{"compound": "YInN2", "space_group": "I4_1/amd", "method": "GGA-PBE", "length of lattice vector a [Å]": 4.886, "unit cell dimension c [Å]": 9.351, "ρ [g/cm³]": 6.894, "average nearest-neighbour interatomic distance [Å]": 2.323, "min. internuclear distance [Å]": 2.308}
{"compound": "FeIn2S4", "space_group": "I41/amd", "system": "Cl substituting for S, 1 in 16", "method": "GGA-PBEsol", "length of lattice vector a [Å]": 7.442, "unit cell dimension c [Å]": 10.52, "mean shortest interatomic distance from the doping site [Å]": 2.329, "ΔV/V (per-atom volumes) [%]": 0.691}
{"compound": "In2PSb", "space_group": "P3m1", "method": "GGA-PBE", "length of lattice vector a [Å]": 4.440, "unit cell dimension c [Å]": 7.330, "ρ [g/cm³]": 5.074, "average nearest-neighbour interatomic distance [Å]": 2.661, "min. internuclear distance [Å]": 2.589}
{"compound": "InGaSb2", "space_group": "Cm", "method": "GGA-PBEsol", "length of lattice vector a [Å]": 6.311, "length of lattice vector b [Å]": 5.724, "unit cell dimension c [Å]": 6.266, "ρ [g/cm³]": 7.170, "average nearest-neighbour interatomic distance [Å]": 2.843, "β angle of the conventional unit cell [deg]": 118.8}
{"compound": "GeSiO4", "space_group": "Pmn2_1", "method": "LDA", "length of lattice vector a [Å]": 2.766, "length of lattice vector b [Å]": 8.574, "unit cell dimension c [Å]": 4.262, "ρ [g/cm³]": 5.412, "average nearest-neighbour interatomic distance [Å]": 1.800, "min. internuclear distance [Å]": 1.779}
{"compound": "WMoSTe3", "space_group": "P3m1", "system": "Se-for-Te substitution (site 1 of 3), 1 in 12", "method": "rev-vdW-DF2", "length of lattice vector a [Å]": 3.421, "unit cell dimension c [Å]": 13.65, "doped-site bond distance d_avg, averaged over the 3 nearest neighbours [Å]": 2.541, "ΔV/V (per-atom volumes) [%]": -0.974}
{"compound": "YVSi2S2", "space_group": "P4mm", "method": "GGA-PBEsol", "length of lattice vector a [Å]": 3.495, "unit cell dimension c [Å]": 7.958, "ρ [g/cm³]": 4.444, "average nearest-neighbour interatomic distance [Å]": 2.548, "average bond length from Y to its 9 closest atoms [Å]": 2.838}
{"compound": "K2AgBi", "space_group": "Cmcm", "method": "GGA-PBE", "length of lattice vector a [Å]": 10.78, "length of lattice vector b [Å]": 8.473, "unit cell dimension c [Å]": 6.471, "ρ [g/cm³]": 4.439, "average nearest-neighbour interatomic distance [Å]": 3.236, "average bond length from Ag to its 2 closest atoms [Å]": 2.817}